Computed values

Compound & System & Method & Remark & ¹⁷O quadrupole coupling constant (C_Q) [MHz] \\
\hline
InGaZnO$_{4}$ (amorphous, quench rate = 270 K/ps) & O atom (bonded to 2 In and 1 Ga at 1.82 to 2.20 Å), defect-free, quenched sample 2 & LAK on r²SCAN geometries & such values missed their lab check; a learned potential made the glass & 5.22 \\